According to optB88-vdW//rev-vdW-DF2, HCl(ads) on Ir(111) (remark: the same calculation in rev-vdW-DF2 missed its lab check) has an adsorption energy (negative if bound) of -0.28 eV.
At the HSE06-D3//r²SCAN+rVV10 level, SiMe3Cl adsorbed on Si(111), with one Cl on each top Si atom (coverage 0.87 per nm², intact) (remark: not checked against measurements) shows an adsorption energy (negative if bound) of -0.37 eV.
At the optB88-vdW//rev-vdW-DF2 level, CH3NH2(ads) on Ni(111) (remark: the same calculation in rev-vdW-DF2 missed its lab check) shows an adsorption energy (negative if bound) of -1.18 eV and a formation energy (against CH4(g), NH3(g) and H2(g)) of -0.16 eV.
At the RPBE-D3//r²SCAN+rVV10 level, O2(ads) on a-SiO2, Si-CH3 site density 4.1 /nm² (coverage 0.69 per nm², intact) (remark: not checked against measurements; one small patch, and a learned potential made the glass; at best metastable, as a reacted form is lower in r2SCAN+rVV10) shows an adsorption energy (negative if bound) of -0.10 eV.
At the r²SCAN+rVV10//rev-vdW-DF2 level, fluorine adatom on carbon-precovered ruthenium (0001) (3.9 × 10¹⁴ C atoms/cm²) (1.02 nm² cell) (remark: the same calculation in rev-vdW-DF2 missed its lab check on clean surfaces; the search may have missed a lower arrangement of the layer) shows an adsorption energy (negative if bound) of -3.94 eV and a change in adsorption energy from the clean surface (positive if weaker) of 0.28 eV.
According to RPA@PBEsol//r²SCAN+rVV10, HCl on fluorinated monoclinic HfO2(-111) with 18.3 F/nm² (coverage 0.76 per nm², intact) (remark: not checked against measurements; the surface is metastable, as it has a lower form; a bond of the surface opens) has an adsorption energy (negative if bound) of -0.29 eV.
According to rev-vdW-DF2, atomic F adsorbed on Si/Ti-terminated C54-TiSi2(131) (axes a < b < c) (remark: this method missed its lab check) has an adsorption energy (negative if bound) of -5.89 eV and a formation energy (against HF(g) and H2(g)) of -2.00 eV.
According to RPBE//rev-vdW-DF2, SiF3I adsorbate on TaSi2(10-12), Si-terminated (remark: the same calculation in rev-vdW-DF2 missed its lab check) has an adsorption energy (negative if bound) of 0.15 eV and a formation energy (against HF(g), SiH4(g), HI(g) and H2(g)) of -3.83 eV.
According to RPBE-D3//r²SCAN+rVV10, Si2Cl6 adsorbed on β-Si3N4(0001) with 6.0 NH2 and 6.0 NH per nm² (coverage 0.67 per nm², intact) (remark: not checked against measurements) has an adsorption energy (negative if bound) of -0.67 eV.
At the HSE06-D3//r²SCAN+rVV10 level, aniline adsorbed on bare Cu2O(111) (coverage 0.81 per nm², intact) shows an adsorption energy (negative if bound) of -1.98 eV.
According to r²SCAN+rVV10//rev-vdW-DF2, Al(Me-amd)Cl2 adsorbed on Al/Sc-terminated Al3Sc(111) (Me-amd: N,N'-dimethylacetamidinate) (remark: the same calculation in rev-vdW-DF2 missed its lab check; a pose with a barely broken bond is lower; some starts fell apart, so it may be short-lived) has an adsorption energy (negative if bound) of -1.46 eV and a formation energy (against Al(s), CH4(g), NH3(g), HCl(g) and H2(g)) of -0.07 eV.
At the RPBE//rev-vdW-DF2 level, MoO2Cl(ads) on Mo(110) (remark: the same calculation in rev-vdW-DF2 missed its lab check; some starts fell apart, so it may be short-lived) shows an adsorption energy (negative if bound) of -3.77 eV and a formation energy (against Mo(s), HCl(g), H2O(g) and H2(g)) of -2.47 eV.